DFT results

| Compound | System | Functional | Remark | Result |
|---|---|---|---|---|
| a-HfO2 with a surface OH coverage of 6.7 per nm² | reaction O-H* + LaCp3 → O-La(C5H5)2* + CpH (LaCp3 = tris(cyclopentadienyl)lanthanum), 1.19 nm² cell, gas at 10 Pa | transition-state theory on HSE06-D3(BJ)//r2SCAN+rVV10 | not checked against measurements; one patch of a glass that a learned potential made | Arrhenius activation energy of desorption of the gaseous product (250 °C) 0.42 eV; log10 of the rate constant of desorption of the gaseous product in s⁻¹ (250 °C) 12.3 |
| amorphous WO3 with 4.1 OH per nm² (a model of tungsten's native oxide), carrying the product of O-H* + Ru(cymene)(chd) → O-Ru(chd)(cymene·H)* | reaction Ru(chd)(cymene·H)* + H2 → RuH(chd)* + cymene·H2 (with further changes of bonds), 1.46 nm² cell, gas at 10 Pa | transition-state theory on HSE06-D3(BJ)//r2SCAN+rVV10 | not checked against measurements; one patch of a glass that a learned potential made; other bonds change too | Arrhenius activation energy of desorption of the gaseous product (250 °C) 1.54 eV; log10 of the rate constant of desorption of the gaseous product in s⁻¹ (250 °C) 4.8 |
| bare TiN(100) | reaction [CH3O]* + Ru(PhEt)(Et-chd) → [CH3O]Ru(PhEt)* + Et-chd (Ru(PhEt)(Et-chd) = (1-ethyl-1,4-cyclohexadiene)(ethylbenzene)ruthenium) at a full inhibitor layer of trimethoxy(propyl)silane (bound by Si(nPr)(OMe)3 → SiC5H13O2* + CH3O*; 1.7 per nm²), 1.78 nm² cell, gas at 10 Pa | transition-state theory on optB88-vdW//r2SCAN+rVV10 | not checked against measurements; a spectator ligand has slipped on or left its metal; the separated products may be too high; with estimated vibrations | Arrhenius activation energy of desorption of the gaseous product (250 °C) 1.01 eV; log10 of the rate constant of desorption of the gaseous product in s⁻¹ (250 °C) 8.9 |
| a-SiO2 with a surface OH coverage of 4.1 per nm² | reaction C10H23Si* + H2 → C10H24Si + H* at a full inhibitor layer of (dimethylamino)dimethyl(octyl)silane (bound by SiMe2(nOct)(NMe2) + H* → SiC10H23* + C2H7N; 2.8 per nm²), 1.45 nm² cell, gas at 10 Pa | transition-state theory on rev-vdW-DF2//r2SCAN+rVV10 | r2SCAN+rVV10 missed its lab check on layers' densities and losses; one patch of a glass that a learned potential made; the reference surface relaxed to a lower form; the slab has a lower form | Arrhenius activation energy of desorption of the gaseous product (250 °C) 0.91 eV; log10 of the rate constant of desorption of the gaseous product in s⁻¹ (250 °C) 10.6 |
| wz-CoO(0001) with 5.7 bridging OH nm⁻², as a model of the native oxide on cobalt | reaction O-H* + HfCp(NMe2)3 → O-Hf(C5H5)(NMe2)2* + HNMe2 (HfCp(NMe2)3 = (cyclopentadienyl)tris(dimethylamido)hafnium), 1.40 nm² cell, gas at 10 Pa | transition-state theory on r2SCAN+rVV10 | not checked against measurements; an upper limit | Arrhenius activation energy of desorption of the gaseous product (250 °C) 0.46 eV; log10 of the prefactor of desorption of the gaseous product in s⁻¹ (250 °C) 16.5; log10 of the rate constant of desorption of the gaseous product in s⁻¹ (250 °C) 12.1 |
| clean (111) facet of Cu | reaction [C4H9S]* + AlEt3 → Et* + [C4H9S]AlEt2 (AlEt3 = triethylaluminium) at a full inhibitor layer of butanethiol (bound by BuSH → C4H9S* + ½ H2; 6.1 per nm²), 1.48 nm² cell, gas at 10 Pa | transition-state theory on rev-vdW-DF2//r2SCAN+rVV10 | not checked against measurements; a surface atom is drawn up, over an unknown barrier; with estimated vibrations | Arrhenius activation energy of desorption of the gaseous product (250 °C) 0.67 eV; log10 of the rate constant of desorption of the gaseous product in s⁻¹ (250 °C) 12.0 |
| AlN(0001), with NH2 on three in four of the top Al atoms and NH3 on the rest, carrying the product of N-H* + MoO2(acac)2 → N-MoO(OH)(acac)2* | reaction MoO(OH)(acac)2* + H2 → MoHO(OH)(acac)* + Hacac, 1.00 nm² cell, gas at 10 Pa | transition-state theory on ωB97M-V//r2SCAN+rVV10 | not checked against measurements; the polar slab has an unscreened field; the precursor's own reaction is doubtful; with estimated vibrations | Arrhenius activation energy of desorption of the gaseous product (250 °C) 0.94 eV; log10 of the rate constant of desorption of the gaseous product in s⁻¹ (250 °C) 8.1 |
| clean (110) facet of W | reaction [C3H5O]* + MoCl5 → Cl* + [C3H5O]MoCl4 at a full inhibitor layer of acetone (bound by acetone → C3H5O* + ½ H2; 4.7 per nm²), 1.48 nm² cell, gas at 10 Pa | transition-state theory on r2SCAN+rVV10 | not checked against measurements; each molecule is taken to wait as the bound ion; with estimated vibrations | Arrhenius activation energy of desorption of the gaseous product (400 °C) 1.69 eV; log10 of the prefactor of desorption of the gaseous product in s⁻¹ (400 °C) 20.2; log10 of the rate constant of desorption of the gaseous product in s⁻¹ (400 °C) 7.5 |
| dimerized Si(100)-(2×1) slab bearing one NH2 per dimer along one side of the row and one H per dimer along the other | reaction N-H* + MoCl5 → N-MoCl4* + HCl, 1.18 nm² cell, gas at 10 Pa | transition-state theory on optB88-vdW//r2SCAN+rVV10 | not checked against measurements; other bonds change too; the adsorbed by-product has given its proton to another atom | Arrhenius activation energy of desorption of the gaseous product (250 °C) 0.58 eV; log10 of the rate constant of desorption of the gaseous product in s⁻¹ (250 °C) 10.8 |
| a-Si3N4 (F: 4.3 nm⁻², NH: 4.3 nm⁻²) | reaction N-H* + RuCp2 → N-Ru(C5H5)* + CpH (RuCp2 = bis(cyclopentadienyl)ruthenium), 1.16 nm² cell, gas at 10 Pa | transition-state theory on HSE06-D3(BJ)//r2SCAN+rVV10 | not checked against measurements; its edge-sharing tetrahedra may be unusually reactive; one patch of a glass that a learned potential made; the slab has a lower form | Arrhenius activation energy of desorption of the gaseous product (250 °C) 1.57 eV; log10 of the rate constant of desorption of the gaseous product in s⁻¹ (250 °C) 4.0 |
| clean (0001) facet of Ru | reaction CH3O3S* + H2O → MeSO3H + OH* at a full inhibitor layer of methanesulfonic acid (bound by MeSO3H → CH3SO3* + ½ H2; 5.7 per nm²), 1.57 nm² cell, gas at 10 Pa | transition-state theory on optB88-vdW//r2SCAN+rVV10 | r2SCAN+rVV10 missed its lab check on layers' densities and losses; the reference surface relaxed to a lower form | Arrhenius activation energy of desorption of the gaseous product (250 °C) 1.15 eV; log10 of the rate constant of desorption of the gaseous product in s⁻¹ (250 °C) 5.6 |
| hydroxylated (0001) face of hexagonal La2O3 at an areal OH density of 10.0 nm⁻² | reaction O-H* + HfCl4 → O-HfCl3* + HCl, 1.20 nm² cell, gas at 10 Pa | transition-state theory on ωB97M-V//r2SCAN+rVV10 | not checked against measurements; other bonds change too; the slab has a lower form; the surface has many forms, and lower ones may exist | Arrhenius activation energy of desorption of the gaseous product (250 °C) 0.42 eV; log10 of the rate constant of desorption of the gaseous product in s⁻¹ (250 °C) 11.3 |
| amorphous MoO3 with an OH density of 4.1 nm⁻², as a model of native Mo oxide | reaction [C2H5O]* + HfCl4 → Cl* + [C2H5O]HfCl3 at a full inhibitor layer of ethanol (bound by EtOH + OH* → C2H5O* + H2O; 3.4 per nm²), less one molecule per cell,, 1.46 nm² cell, gas at 10 Pa | transition-state theory on ωB97M-V//r2SCAN+rVV10 | not checked against measurements; in the adsorbed product the ligand only bridges to the surface; one patch of a glass that a learned potential made; other bonds change too; with estimated vibrations | Arrhenius activation energy of desorption of the gaseous product (250 °C) 2.00 eV; log10 of the rate constant of desorption of the gaseous product in s⁻¹ (250 °C) 0.3 |
| amorphous Ta2O5 carrying chemisorbed O-Ru(EtCp)* (from Ru(EtCp)(NC4H4) + O-H*, pyrrole eliminated), 4.7 OH per nm² | reaction Ru(EtCp)* + H2 → RuH* + EtCpH, 1.27 nm² cell, gas at 10 Pa | transition-state theory on r2SCAN+rVV10 | not checked against measurements; one patch of a glass that a learned potential made; the slab has a lower form | Arrhenius activation energy of desorption of the gaseous product (250 °C) 1.99 eV; log10 of the prefactor of desorption of the gaseous product in s⁻¹ (250 °C) 18.8; log10 of the rate constant of desorption of the gaseous product in s⁻¹ (250 °C) -0.3 |
| a-InGaZnO4 with a surface OH coverage of 6.9 per nm² | reaction Mo(PhEt)2 → Mo(PhEt)* + PhEt (Mo(PhEt)2 = bis(ethylbenzene)molybdenum), 1.16 nm² cell, gas at 10 Pa | transition-state theory on rev-vdW-DF2//r2SCAN+rVV10 | not checked against measurements; one patch of a glass that a learned potential made; the slab has a lower form | Arrhenius activation energy of desorption of the gaseous product (250 °C) 0.40 eV; log10 of the rate constant of desorption of the gaseous product in s⁻¹ (250 °C) 12.8 |
| bare Mo(110) | reaction CH3O3S* + H2 → MeSO3H + H* at a full inhibitor layer of methanesulfonic acid (bound by MeSO3H → CH3SO3* + ½ H2; 5.9 per nm²), 1.54 nm² cell, gas at 10 Pa | transition-state theory on r2SCAN+rVV10 | this method missed its lab check on layers' densities and losses; with estimated vibrations | Arrhenius activation energy of desorption of the gaseous product (250 °C) 1.21 eV; log10 of the prefactor of desorption of the gaseous product in s⁻¹ (250 °C) 17.6; log10 of the rate constant of desorption of the gaseous product in s⁻¹ (250 °C) 5.9 |
| a-Al2O3 (F coverage: 7.2 nm⁻²) | reaction F* + MoCl5 → Cl* + MoFCl4, 1.11 nm² cell, gas at 10 Pa | transition-state theory on rev-vdW-DF2//r2SCAN+rVV10 | not checked against measurements; one patch of a glass that a learned potential made; other bonds change too; the slab has a lower form; with estimated vibrations | Arrhenius activation energy of desorption of the gaseous product (250 °C) 2.38 eV; log10 of the rate constant of desorption of the gaseous product in s⁻¹ (250 °C) -5.8 |
| clean C54-TiSi2(001) | reaction C6H6N* + H2O → aniline + OH* at a full inhibitor layer of aniline (bound by aniline → C6H6N* + H*; 4.5 per nm²), 1.57 nm² cell, gas at 10 Pa | transition-state theory on optB88-vdW//r2SCAN+rVV10 | r2SCAN+rVV10 missed its lab check on layers' densities and losses; the slab has a lower form | Arrhenius activation energy of desorption of the gaseous product (250 °C) 1.60 eV; log10 of the rate constant of desorption of the gaseous product in s⁻¹ (250 °C) 2.9 |
| 4H-SiC(0001), with one H on each top Si atom | reaction Ru(PhEt)(Et-chd) → Ru(PhEt)* + Et-chd (Ru(PhEt)(Et-chd) = (1-ethyl-1,4-cyclohexadiene)(ethylbenzene)ruthenium), 0.98 nm² cell, gas at 10 Pa | transition-state theory on HSE06-D3(BJ)//r2SCAN+rVV10 | not checked against measurements; on the hexagonally stacked one of this polytype's two terraces | Arrhenius activation energy of desorption of the gaseous product (250 °C) 0.46 eV; log10 of the rate constant of desorption of the gaseous product in s⁻¹ (250 °C) 12.2 |
| GaN(0001), with OH on three in four of the top Ga atoms and H2O on the rest | reaction O-H* + MoO2Cl2 → O-MoO2Cl* + HCl, 1.05 nm² cell, gas at 10 Pa | transition-state theory on r2SCAN+rVV10 | not checked against measurements; other bonds change too; the polar slab has an unscreened field; the slab has a lower form | Arrhenius activation energy of desorption of the gaseous product (250 °C) 0.35 eV; log10 of the prefactor of desorption of the gaseous product in s⁻¹ (250 °C) 15.6; log10 of the rate constant of desorption of the gaseous product in s⁻¹ (250 °C) 12.2 |
| non-crystalline RuO2 skin on Ru(0001) carrying 3.8 OH groups per nm² (native oxide of ruthenium, modelled) | reaction O-H* + Hf(NEtMe)4 → O-Hf(NEtMe)3* + HNEtMe (Hf(NEtMe)4 = tetrakis(ethylmethylamido)hafnium), 1.57 nm² cell, gas at 10 Pa | transition-state theory on r2SCAN+rVV10 | not checked against measurements; a lower, reacted state exists; assumes that the by-product leaves before the product settles; its electronic state is in doubt; one patch of a glass that a learned potential made; with estimated vibrations | Arrhenius activation energy of desorption of the gaseous product (250 °C) 1.52 eV; log10 of the prefactor of desorption of the gaseous product in s⁻¹ (250 °C) 15.0; log10 of the rate constant of desorption of the gaseous product in s⁻¹ (250 °C) 0.4 |